Simulation summary

- Ga8Te3Se3S2 (space group Cm), uniaxial [010] strain of +4.5%: HSE06@PBE calculated smallest direct gap 0.869 eV
- MgSn2ZnO4 (space group P4/nmm), at 3 GPa: HSEsol calculated smallest direct gap 2.023 eV
- zirconium(IV) silicate (ZrSiO4) (space group P4/nbm): HSE calculated smallest direct gap 5.312 eV
- Ge2Si3 (space group Cm): PBE0@PBE calculated smallest direct gap 2.037 eV